Computed values

According to r²SCAN+D3(BJ)-ATM, a (010) slab of Mg₂CdO₃ (magnesium cadmium oxide) (Cc) (5.0 Å slab) has an ionization energy of 5.53 eV.
According to HLE16, a (112̄0) slab of cesium hexafluoroiodate(V) (R3̄) (16.2 Å slab) has an electron affinity χ of 5.53 eV.
At the r²SCAN+SOC level, a neutral B interstitial (Bᵢ) in Pt₇Cu₂ intermetallic (P3̄1m) (supercell size: 27 atoms, chemical potential limit: Pt-rich) (remark: doubtful: it includes the strain energy of another functional's geometry) shows an E_form of 0.07 eV.
According to PBEsol, ordered In₀.₆Ga₀.₄As₀.₄P₀.₂Sb₀.₄ (C2) (remark: doubtful: it relaxed to a cell whose proportions differ from the given one's by over 8%) has a formation enthalpy of -0.14 eV per atom.
At the BLYP level, the (100) surface of Ba6Mg2In (Fmmm) (9.1 Å film) shows a near-Fermi-level density of states (DOS, window half-width ≈ 0.2 eV) of 0.935 states/eV per atom.
According to r2SCAN, a neutral vacant Ca site (Va_Ca) (9-fold site) in Ca₃Cu₂Mn₂Sb₄ (calcium copper manganese antimonide) (P3̄m1) (supercell size: 33 atoms, reference: pure elements) (remark: doubtful: it includes the strain energy of another functional's geometry) has an E_form of 3.11 eV.
At the BEEF-vdW level, Mg₄Au₃Cu intermetallic (R3̄m) shows a near-Fermi-level density of states (DOS, window half-width ≈ 0.2 eV) of 0.285 states/eV per atom.
According to PBEsol, a neutral vacant C site (Va_C) (next to 2 Ti and 4 V) in TiVC (titanium vanadium carbide) (I4̄m2) (supercell size: 30 atoms, reference: pure elements) has an E_form of 2.56 eV.